According to r2SCAN+rVV10, one Pb atom on suspended single-layer 1H-WS2 with a vacancy cluster of one W plus three nearest-neighbour S atoms, cut from the top face (remark: this method missed its lab check) has an E_sheet + E_free atom − E_sheet+atom at the most stable site of 3.21 eV, an energy at the penetration transition state, referenced to the free atom of -1.31 eV, an energy relative to bulk Pb at its deepest site of -0.11 eV, an energy change on moving one Pb atom from the bulk to the transition state for crossing the sheet of 1.79 eV, a most favorable site energy, adatom on the perfect sheet as reference of -2.26 eV and an E_TS for penetration vs. adatom on the pristine sheet of -0.37 eV.

According to r2SCAN+rVV10, single Fe atom on S-deficient freestanding monolayer 1T-TiS2, one S atom removed from the top surface (remark: this method missed its lab check) has an E_sheet + E_free atom − E_sheet+atom at the most stable site of 4.08 eV, an energy at the penetration transition state, referenced to the free atom of -2.39 eV, an energy relative to bulk Fe at its deepest site of 0.81 eV, an energy change on moving one Fe atom from the bulk to the transition state for crossing the sheet of 2.49 eV, a most favorable site energy, adatom on the perfect sheet as reference of 0.19 eV and an E_TS for penetration vs. adatom on the pristine sheet of 1.87 eV.

According to HSE06+rVV10 on r2SCAN+rVV10 geometries, one Sb atom on freestanding graphene with a single C vacancy surrounded by 3 substitutional N atoms in place of its rim atoms (remark: the same calculation in r2SCAN+rVV10 missed its lab check) has an E_sheet + E_free atom − E_sheet+atom at the most stable site of 2.49 eV, an energy at the penetration transition state, referenced to the free atom of 2.07 eV, a most favorable site energy, adatom on the perfect sheet as reference of -2.30 eV and an E_TS for penetration vs. adatom on the pristine sheet of 2.26 eV.

According to HSE06+rVV10 on r2SCAN+rVV10 geometries, Rh adatom on freestanding pristine 1H-MoS2 monolayer, biaxially stretched by 2% (remark: the same calculation in r2SCAN+rVV10 missed its lab check) has an E_sheet + E_free atom − E_sheet+atom at the most stable site of 2.75 eV and an energy at the penetration transition state, referenced to the free atom of -0.07 eV.